Crystal & System & Method & Remark & Result \\
\hline
a Si dangling bond (backed by two C and one N) with added O near the interface of nitrided SiO2 on 4H-SiC(11-20) & 0.7 Å into the 4H-SiC from interface 2 & HISS & one site in one model; the site was built around H, so may be tight; a lower structure may be missing; the passivant also bonds to other atoms; not checked against measurements & E_bind of O (isolated-atom reference, positive = stable against loss of the atom), same charge +1 with and without the atom 2.52 eV \\
N vacancy with added O near the SiO2/GaN(1-100) interface & depth in GaN = 0.5 Å, relative to interface 1 & r2SCAN meta-GGA & one site in one model; not checked against measurements & E_bind of O (isolated-atom reference, positive = stable against loss of the atom), same charge -1 with and without the atom 7.57 eV \\
SiO2/Si0.75Ge0.25(110) interface with the Si0.75Ge0.25 strained to Si & Si dangling bond (backed by three Si, a centre of the Pb family) with added O near the interface, depth in Si0.75Ge0.25 = 0.8 Å, relative to interface 2 & r2SCAN meta-GGA & one site in one model; the site was built around H, so may be tight; a lower structure may be missing; the passivant also bonds to other atoms; the defect moves or rebonds away from this site; not checked against measurements & E_bind of O (isolated-atom reference, positive = stable against loss of the atom), same charge +1 with and without the atom 6.31 eV; E_bind of O (isolated-atom reference, positive = stable against loss of the atom), same charge 0 with and without the atom 6.03 eV; energy released on binding a free O atom when EF lies at the top of the Si0.75Ge0.25 valence band 6.08 eV; binding energy relative to an isolated O atom with the Fermi level at midgap of Si0.75Ge0.25 (positive = bound) 6.03 eV; oxygen binding energy referenced to the isolated atom in the n-type limit (Fermi energy at the CBM of Si0.75Ge0.25, positive if favorable) 6.03 eV \\